Simulation summary

The initial uptake of tetrakis(dimethylamido)hafnium after the inhibitor aniline (100 Pa; a full layer wherever it stays) on bare W(110) versus 4H-SiC(0001), with one OH on each top Si atom (precursor supplied at 10 Pa) was studied in transition-state theory on rev-vdW-DF2//r2SCAN+rVV10 (no better than guessing on published processes) (remark: this method missed its lab check on sticking probabilities; first steps on ideal surfaces, not a film's selectivity; this approach missed its lab check on selectivity; uptake on W(110) is rough; uptake on hydroxylated SiC may be too high), where its log10 of the uptake rate on W(110) over that on hydroxylated SiC (150 °C) equals -5.1, its log10 of the uptake rate on W(110) over that on hydroxylated SiC (250 °C) equals -4.1 and its log10 of the uptake rate on W(110) over that on hydroxylated SiC (350 °C) equals -3.3.